Formula & Case & Method & Remark & C_Q(⁶⁷Zn) [MHz] \\
\hline
a-InGaZnO$_4$ at a low density of 5.24 g/cm³ & Zn atom (bonded to 4 O; 3.55 Å from the defect) at interstitial H (charge -1; as H on metal; nearest metals Ga at 1.6 Å, Zn at 1.8 Å, Ga at 3.0 Å, Zn at 3.2 Å and Ga at 3.3 Å) & LAK on r2SCAN geometries & such values missed their lab check; a learned potential made the glass; usually not the lowest form at this charge & -26.0 \\